laurite (ruthenium disulfide); DFT-r2SCAN; mean electron mass: 0.38 electron masses
Rb2MnGeTe4 (space group I-42m); r²SCAN+rVV10; mean electron mass: 0.45 electron masses
monoclinic C6H14N8O4S2 (space group C2/c, No. 15); r²SCAN+rVV10; mean electron mass: 6.10 electron masses
CaIn2I4 (space group C2/m); r²SCAN+rVV10; mean electron mass: 1.10 electron masses
triclinic LiNp4O12 (space group P-1, No. 2); DFT-r2SCAN; mean electron mass: 2.90 electron masses
K3Li2PdF9 (space group P-3m1); DFT-r2SCAN; mean electron mass: 4.40 electron masses
skutterudite Ge3Ir2S3; DFT-r2SCAN; mean electron mass: 1.90 electron masses
C8H14Cl2N10 (space group P-1); r²SCAN+rVV10; mean electron mass: 2.50 electron masses
monoclinic Sr2ScSbO6 (space group C2/m, No. 12); DFT-r2SCAN; mean electron mass: 0.62 electron masses
orthorhombic CaLa2Fe3O9 (space group Pnma, No. 62); r²SCAN+U; mean electron mass: 0.90 electron masses
C14H20N2O (space group P-1); r²SCAN+rVV10; mean electron mass: 4.00 electron masses
C2H8Br2N2Zn (space group Ima2); r²SCAN+rVV10; mean electron mass: 0.95 electron masses